compound  space group  case  functional  result
Zn2TeCl2  C2/m  -  rVV10  electronic DOS in a window of about ±0.4 eV centered on the Fermi energy 0.149 states/eV per atom
BaCaAu2Ag2  C2/m  -  vdW-DF-cx  electronic DOS in a window of about ±0.4 eV centered on the Fermi energy 0.358 states/eV per atom
YMoO4  C2/c  -  OFR2  electronic DOS in a window of about ±0.4 eV centered on the Fermi energy 0.246 states/eV per atom; spin polarization P close to the Fermi level 89.69 %; largest single-site spin moment (m_max) 0.778 Bohr magnetons
SnW4S3Se7  P3m1  cell parameters taken from SnPt4S3Se7  r2SCAN+rVV10  electronic DOS in a window of about ±0.4 eV centered on the Fermi energy 0.539 states/eV per atom
titanium diselenide  Fd-3m  cell parameters taken from TiS2  r2SCAN meta-GGA  electronic DOS in a window of about ±0.4 eV centered on the Fermi energy 0.234 states/eV per atom
AlB2-type ScB2  P6/mmm  -  r2SCAN+SOC  electronic DOS in a window of about ±0.4 eV centered on the Fermi energy 0.270 states/eV per atom
CaIn2Sb  C2/m  -  HSE06 hybrid DFT  electronic DOS in a window of about ±0.4 eV centered on the Fermi energy 0.360 states/eV per atom
CoNi2Cu3Zn3Al3  Cmm2  -  WC  electronic DOS in a window of about ±0.4 eV centered on the Fermi energy 0.439 states/eV per atom
4Hb-tantalum disulfide  -  -2.25% (11-20) biaxial strain, out-of-plane dimension fixed  r2SCAN meta-GGA  electronic DOS in a window of about ±0.4 eV centered on the Fermi energy 0.488 states/eV per atom
CoGa2  P4/mmm  -  LAK  electronic DOS in a window of about ±0.4 eV centered on the Fermi energy 0.465 states/eV per atom
GePbSi2C3Sn  Cm  -  DFT-LDA  electronic DOS in a window of about ±0.4 eV centered on the Fermi energy 0.074 states/eV per atom; enthalpy of mixing ΔH_mix from the Cm end members GeSi3C3Sn and GePb3C3Sn 51.78 meV atom⁻¹
Sr2PdPtAs2  Pc  -  optB88-vdW  electronic DOS in a window of about ±0.4 eV centered on the Fermi energy 0.428 states/eV per atom
ZnAgIn2Al6  Amm2  -  DFT (PBEsol)  electronic DOS in a window of about ±0.4 eV centered on the Fermi energy 0.341 states/eV per atom; Voigt–Reuss–Hill shear modulus 25.91 GPa; aggregate Young's modulus Y (VRH) 68.94 GPa; frequency of the highest optical mode at Γ in the computed cell 365.6 cm⁻¹; enthalpy of mixing ΔH_mix from the Cm end members ZnInAl3 and AgInAl3 -1.014 meV atom⁻¹; Poisson's ratio νH in the Hill approximation 0.331
Au2Ca2BiSb  P-4m2  -  r2SCAN-L  electronic DOS in a window of about ±0.4 eV centered on the Fermi energy 0.107 states/eV per atom; enthalpy of mixing ΔH_mix from the F-43m end members AuCaBi and AuCaSb 3.066 meV atom⁻¹
TaTiNb4Si4  P4/m  -  DFT (PBEsol)  electronic DOS in a window of about ±0.4 eV centered on the Fermi energy 0.517 states/eV per atom
HfNbSi2O7  C2  cell parameters taken from HfVSi2O7  DFT-LDA  electronic DOS in a window of about ±0.4 eV centered on the Fermi energy 0.461 states/eV per atom
Ti4Si3Ge  Cm  -  r2SCAN meta-GGA  electronic DOS in a window of about ±0.4 eV centered on the Fermi energy 0.449 states/eV per atom; frequency of the highest optical mode at Γ in the computed cell 445.8 cm⁻¹; enthalpy of mixing ΔH_mix from the Cmcm end members TiSi and TiGe 8.321 meV atom⁻¹
silver arsenate  P-43n  -  DFT-LDA  electronic DOS in a window of about ±0.4 eV centered on the Fermi energy 0.318 states/eV per atom
CuPt  Pmma  -  TM  electronic DOS in a window of about ±0.4 eV centered on the Fermi energy 1.016 states/eV per atom
Y2SiTe  C2/m  -  rSCAN  electronic DOS in a window of about ±0.4 eV centered on the Fermi energy 0.272 states/eV per atom
Ba3Fe2PbSe9  P-3m1  -  DFT-LDA  electronic DOS in a window of about ±0.4 eV centered on the Fermi energy 0.802 states/eV per atom; spin polarization P close to the Fermi level -40.61 %; largest single-site spin moment (m_max) 2.384 Bohr magnetons
palladium silicide  I4/mmm  -  TM  electronic DOS in a window of about ±0.4 eV centered on the Fermi energy 0.459 states/eV per atom
Ir2ZnGa  I4/mmm  -  r2SCAN+SOC  electronic DOS in a window of about ±0.4 eV centered on the Fermi energy 0.302 states/eV per atom
Fe8Co2GaSn  I4/mmm  -  DFT (PBEsol)  electronic DOS in a window of about ±0.4 eV centered on the Fermi energy 1.011 states/eV per atom; spin polarization P close to the Fermi level -7.48 %; largest single-site spin moment (m_max) 2.590 Bohr magnetons